Simulation summary

CaPb2Te3 [Immm], (010) surface, 9.6 Å film / LDA (remark: doubtful: it includes the strain energy of another functional's geometry) / surface energy 0.38 J/m2
Mg$_3$ZnO$_4$(100) slab [Imm2, #44], 3.5 Å film / SevenNet-l3i5 (machine-learned potential) / surface energy 1.06 J/m2
Mg$_2$PdAl(0001) slab [P6$_3$/mmc, #194], 8.6 Å film / r²SCAN / surface energy 0.85 J/m2
Y$_2$SnN(11$\bar{2}$0) slab [P6$_3$/mmc, #194], 8.7 Å film / PBEsol / surface energy 1.34 J/m2
CuAlGe(110) slab [F$\bar{4}$3m, #216], 4.1 Å film / r²SCAN+D3(BJ)-ATM+SOC / surface energy 1.18 J/m2
PrB$_4$ (praseodymium tetraboride) [P4/mbm, #127], (100) surface, 7.1 Å film / PBEsol / surface energy 2.61 J/m2
CsNaHgF$_6$(11$\bar{2}$0) slab [P312, #149], 11.8 Å film / LDA (remark: doubtful: it includes the strain energy of another functional's geometry) / surface energy 0.33 J/m2
Pb4SnS4Se [Imm2], (010) surface, 11.8 Å film / r²SCAN / surface energy 0.12 J/m2
GaAlNP(110) slab [Pmc2$_1$, #26], 9.1 Å film / r²SCAN+D3(BJ)-ATM / surface energy 0.93 J/m2
Y$_3$Ru$_2$Au(110) slab [P4/mmm, #123], 4.8 Å film / PBEsol / surface energy 1.28 J/m2
ZnWN$_2$(11$\bar{2}$0) slab [P6$_3$/mmc, #194], 7.2 Å film / mBEEF (remark: doubtful: it includes the strain energy of another functional's geometry) / surface energy 2.49 J/m2
HfZr2 [P6/mmm], (10-10) surface, 8.6 Å film / rMS-RPBEl (remark: doubtful: it includes the strain energy of another functional's geometry) / surface energy 2.00 J/m2
CdHgTe2 [P3m1], (11-20) surface, 11.5 Å film / PET-OMat-S (machine-learned potential) / surface energy 0.11 J/m2
Zr$_3$CoGe$_2$(001) slab [Pnma, #62], 5.2 Å film / LDA (remark: doubtful: it includes the strain energy of another functional's geometry) / surface energy 1.87 J/m2
LaIrSbO$_6$(11$\bar{2}$0) slab [P312, #149], 7.9 Å film / HSE06 (remark: doubtful: it includes the strain energy of another functional's geometry) / surface energy 1.35 J/m2
ThAu$_2$Si$_2$(100) slab [I4/mmm, #139], 6.5 Å film / PBEsol / surface energy 1.35 J/m2